formula, method, remark, valence-band edge of the bottom layer above that of the top layer [eV]
1L-PtTeS/1L-PtS2, r2SCAN+rVV10 with HSE06 band edges, this method failed a lab check: barrier for holes, -0.471
1L-MoS2/1L-ZrSe2, r2SCAN+rVV10 with HSE06 band edges, this method failed a lab check: barrier for holes, 0.266
1L-ZrS2/1L-ZrSe2, r2SCAN+rVV10 with HSE06 band edges, this method failed a lab check: barrier for holes, 0.990
SnS2 on WSSe, r2SCAN+rVV10 with HSE06 band edges, this method failed a lab check: barrier for holes, 2.11
1L-PtTeS/1L-PtTeSe, r2SCAN+rVV10 with HSE06 band edges, this method failed a lab check: barrier for holes, 0.669
1L-MoTeSe/1L-WSeS, r2SCAN+rVV10 with HSE06 band edges, this method failed a lab check: barrier for holes, -0.122
1L-PtSTe/1L-MoTe2, r2SCAN+rVV10 with HSE06 band edges, this method failed a lab check: barrier for holes, -0.0892
MoSeS on MoSTe, r2SCAN+rVV10 with HSE06 band edges, this method failed a lab check: barrier for holes, 1.44
1L-MoTeS/1L-Mo0.25W0.75Te2, r2SCAN+rVV10 with HSE06 band edges, "unreliable, as it has next to no gap; this method failed a lab check: barrier for holes", 1.25
PtS2 on Mo0.75W0.25S2, r2SCAN+rVV10 with HSE06 band edges, this method failed a lab check: barrier for holes, 0.742
1L-MoTeS/1L-Mo0.25W0.75S2, r2SCAN+rVV10 with HSE06 band edges, this method failed a lab check: barrier for holes, 0.237
HfSSe on PdS2, r2SCAN+rVV10 with HSE06 band edges, this method failed a lab check: barrier for holes, -0.0322
1L-WSSe/1L-PtSeS, r2SCAN+rVV10 with HSE06 band edges, this method failed a lab check: barrier for holes, -1.40
1L-HfSe2/1L-Mo0.5W0.5Te2, r2SCAN+rVV10 with HSE06 band edges, this method failed a lab check: barrier for holes, 0.877
1L-WS2/1L-PdSe2, r2SCAN+rVV10 with HSE06 band edges, this method failed a lab check: barrier for holes, -0.151
1L-MoTeS/1L-WS2, r2SCAN+rVV10 with HSE06 band edges, this method failed a lab check: barrier for holes, 0.370
WTeS on MoTeS, r2SCAN+rVV10 with HSE06 band edges, this method failed a lab check: barrier for holes, -0.161
1L-ZnPS3/1L-MoO3, r2SCAN+rVV10 with HSE06 band edges, "unreliable, as it has next to no gap; this method failed a lab check: barrier for holes", -2.49
1L-SnSe2/1L-PdS2, r2SCAN+rVV10 with HSE06 band edges, this method failed a lab check: barrier for holes, 0.268
1L-HfS2/1L-MoSe2, r2SCAN+rVV10 with HSE06 band edges, this method failed a lab check: barrier for holes, 1.23
1L-HfS2/1L-MoTe2, r2SCAN+rVV10 with HSE06 band edges, this method failed a lab check: barrier for holes, 1.68
GeBi2Te4 on antimonene, r2SCAN+rVV10 with HSE06 band edges, this method failed a lab check: barrier for holes, 0.441
1L-WSSe/1L-HfSeS, r2SCAN+rVV10 with HSE06 band edges, this method failed a lab check: barrier for holes, -0.897
1L-PtTe2/1L-PtSeTe, r2SCAN+rVV10 with HSE06 band edges, this method failed a lab check: barrier for holes, -0.292